DFT results

At the transition-state theory on r2SCAN+rVV10 level, the reaction aniline → NHPh* + H* (by N-H scission, opening one of the surface's Si-O bonds) on low-cristobalite SiO2(101) carrying 4.9 Si-H moieties per nm² (1.63 nm² periodic slab, gas held at 10 Pa) (remark: this method missed its lab check on sticking probabilities; the product can fall back, so it assumes a further step that takes 1 s; with estimated vibrations) shows a log10 of the net rate per site in s⁻¹, ignoring competing reactions (150 °C) of -24.9, a log10 of the net rate per site in s⁻¹, ignoring competing reactions (250 °C) of -22.8, a log10 of the net rate per site in s⁻¹, ignoring competing reactions (350 °C) of -21.3 and a log10 of the net rate per site in s⁻¹, ignoring competing reactions (450 °C) of -20.2.